First-principles data

compound; symmetry; system; theory; remark; specific surface energy [J m-2]
löllingite (FeAs2); -; (100) slab, 13.1 Å film; DFT (LDA); doubtful: it includes the strain energy of another functional's geometry; 2.47
TiNbSi4(010) surface; Amm2, orthorhombic; 7.0 Å film; DFT (PBE); doubtful: it includes the strain energy of another functional's geometry; 1.82